First-principles data

Crystal, Space group, Theory, Magnetic moment per atom [μB/atom]
CrP₂O₇, P2₁, r²SCAN+rVV10, 0.2
chalcopyrite AgAlS2, I-42d, r²SCAN+rVV10, 0.0
ZrZnLu₂O₆, R3, HSE06, 0.0
BiLaNa₂S₄, C2, HSE06+D3, 0.0